Task: estimate the HISS result for Pt on Si's site next to interstitial F in diamond cubic Si in Fd-3m (net spin 1 μB at charge 0 and 0 μB at charge -1, in a metastable form at charge 0) (remark: such values missed their lab check).
Answer: vertical emission energy if radiative (electron capture at charge 0) 0.60 eV, vertical photoionization energy (electron release from charge -1) 0.91 eV, vertical emission energy if radiative (hole capture at charge -1) 0.51 eV and vertical photoionization energy (hole release from charge 0) 0.82 eV